Ca3 Ga1 Zn2 (space group P4/mmm) (-0.5% (100) biaxial strain) was studied in HSE06 (remark: without LO-TO splitting), where its top zone-centre optical mode equals 185 cm^-1.
Within PBEsol, Au2 Cs1 O4 Rb1 (space group Amm2) (at a pressure of 3 GPa) (remark: without LO-TO splitting) is found to have a top zone-centre optical mode of 617 cm^-1.
Within HSE06, F6 Lu1 Rh1 (space group R-3) (remark: doubtful: it relaxed to a cell whose proportions differ from the given one's by over 8%; without LO-TO splitting) is found to have a top zone-centre optical mode of 649 cm^-1.
Within PBEsol, Co1 P1 Se1 (space group Pmn2<sub>1</sub>) (remark: without LO-TO splitting) is found to have a top zone-centre optical mode of 420 cm^-1.
Cd4 Hg2 S3 Se3 (space group P3m1) was studied in Stillinger-Weber (force field) (remark: without LO-TO splitting), where its top zone-centre optical mode equals 364 cm^-1.
Within r²SCAN, BaHgS2 (space group R-3m) (remark: without LO-TO splitting) is found to have a top zone-centre optical mode of 370 cm^-1.
YHfGe (space group P4/nmm) was studied in r²SCAN (remark: without LO-TO splitting), where its top zone-centre optical mode equals 182 cm^-1.
NbSn3Se8 (space group P2/m) was studied in r²SCAN+D3(BJ) (remark: without LO-TO splitting), where its top zone-centre optical mode equals 259 cm^-1.
Cl4 Cs1 K1 Pd1 (space group Pmmm) (-1.5% (001) biaxial strain) was studied in PBEsol (remark: without LO-TO splitting), where its top zone-centre optical mode equals 335 cm^-1.
La1 Pt2 Sc1 Zn1 (space group I-4m2) was studied in HSE06 (remark: without LO-TO splitting), where its top zone-centre optical mode equals 237 cm^-1.
S3 Se3 Ti1 Zr2 (space group P3m1) was studied in r²SCAN+rVV10 (remark: without LO-TO splitting), where its top zone-centre optical mode equals 343 cm^-1.
CoGe2 (space group Fm-3m) (on the lattice of CoSi2) was studied in LDA (remark: without LO-TO splitting), where its top zone-centre optical mode equals 310 cm^-1.